compound & system & functional & remark & IR intensity per cell from the dynamic dipole normal to the surface [km/mol] \\
\hline
amorphous SiO$_{2}$ with 4.1 OH/nm² & band of the rock of CH3 bonded to C (mixed with the C-C stretch of CH3 bonded to C; the 2nd highest in wavenumber of 3 such; one mode per cell) at the reacting site after the step O-H* + SiMe3(OEt) → O-SiMe2(OEt)* + CH4, 1.5 nm² per periodic cell & rev-vdW-DF2 & not checked against measurements; one small patch, and a learned potential made the glass; the product may have lower forms & 110 \\